Computed values

Formula & Symmetry & System & Theory & Remark & Result \\
\hline
Ge$_{5}$Si$_{4}$Sn & I$\bar{4}$, no. 82 & +2% strain applied along the [100] axis & AM05 & - & hole eff. mass (directional harmonic avg.) 0.115 m₀ \\
GeO$_{4}$Si & C2, no. 5 & +2.4% strain applied along the [100] axis & GGA-PBE & doubtful & hole eff. mass (directional harmonic avg.) 2.012 m₀ \\
double perovskite La$_{2}$MgO$_{6}$Zr & - & +0.75% strain applied along the [100] axis & GGA-PBEsol & doubtful & hole eff. mass (directional harmonic avg.) 1.701 m₀ \\
CdPbS$_{2}$ & R$\bar{3}$m, no. 166 & fixed PbCdSe$_{2}$ cell & GGA-PBE & - & hole eff. mass (directional harmonic avg.) 0.585 m₀ \\
Ba$_{2}$ClFO & Cmme, no. 67 & - & MS2 & doubtful & hole eff. mass (directional harmonic avg.) 3.060 m₀ \\
W2MoO9 & Cmmm & +3.6% biaxial strain in the (001) plane & GGA-PBE & doubtful: the gap is so narrow that the bands may be inverted & hole eff. mass (directional harmonic avg.) 2.007 m₀ \\
O$_{12}$Sb$_{4}$Si$_{3}$ & I$\bar{4}$3d, no. 220 & - & LDA & - & hole eff. mass (directional harmonic avg.) 1.518 m₀ \\
B$_{3}$N$_{2}$P & Imm2, no. 44 & -0.8% strain applied along the [100] axis & GGA-PBE & doubtful & hole eff. mass (directional harmonic avg.) 0.354 m₀ \\
GeSi3O8 & P2/m & +2% biaxial strain in the (010) plane, other dimensions held & GGA-PBEsol & - & hole eff. mass (directional harmonic avg.) 1.306 m₀; elastic strain energy 10.82 meV/atom; average in-plane stress (tensile positive) 9.856 GPa \\
LiBiI4 & Imma & -0.5% biaxial strain in the (001) plane & PBE+D3(BJ) & doubtful & hole eff. mass (directional harmonic avg.) 0.813 m₀ \\
ScAlO3 & - & sheet & PBEsol+SOC & doubtful & hole eff. mass (directional harmonic avg.) 8.495 m₀ \\
TiGeSi2O8 & P3m1 & - & r²SCAN & doubtful & hole eff. mass (directional harmonic avg.) 1.899 m₀ \\
Na3LiO2 & Pn-3m & - & GGA-PBEsol & doubtful & hole eff. mass (directional harmonic avg.) 1.410 m₀ \\
InAlO3 & R3m & - & GGA-PBE & doubtful & hole eff. mass (directional harmonic avg.) 1.545 m₀ \\
Al$_{2}$O$_{6}$SrTi & P4/mmm, no. 123 & - & TPSS & - & hole eff. mass (directional harmonic avg.) 0.653 m₀ \\
SnSi3S8 & C2 & +3.6% shear strain between [010] and [001] & r²SCAN & doubtful & hole eff. mass (directional harmonic avg.) 1.009 m₀ \\
CdInO$_{4}$Sc & R3m, no. 160 & +1.5% strain applied along the [0001] axis & GGA-PBE & - & hole eff. mass (directional harmonic avg.) 2.282 m₀; elastic strain energy 1.703 meV/atom; uniaxial stress (tension positive) 2.581 GPa \\
NaO$_{6}$ScZr$_{2}$ & P4/mmm, no. 123 & - & GGA-PBE & doubtful & hole eff. mass (directional harmonic avg.) 1.297 m₀ \\
N$_{2}$Sr$_{2}$Zn & I4/mmm, no. 139 & +2% biaxial strain parallel to (100), zero out-of-plane strain & GLLB-SC & doubtful & hole eff. mass (directional harmonic avg.) 1.140 m₀ \\
Sc5InAlN7 & Cm & - & revPBE & - & hole eff. mass (directional harmonic avg.) 0.572 m₀ \\
Sb2SSeI2 & Pmn21 & - & r2SCAN+rVV10 & doubtful & hole eff. mass (directional harmonic avg.) 1.072 m₀ \\
InGa3O6 & R3 & - & LDA & doubtful & hole eff. mass (directional harmonic avg.) 1.481 m₀ \\
O$_{5}$SnW & Pm, no. 6 & +3.6% shear deformation between [100] and [010] & GGA-PBE & doubtful: the cells may differ in a second way, such as a distortion that only some of them made, so their differences needn't come from the stated change & hole eff. mass (directional harmonic avg.) 2.250 m₀; elastic strain energy 1.310 meV/atom \\
K$_{2}$O$_{6}$TaV & P4/mmm, no. 123 & - & r²SCAN & doubtful: the gap is so narrow that the bands may be inverted & hole eff. mass (directional harmonic avg.) 1.688 m₀ \\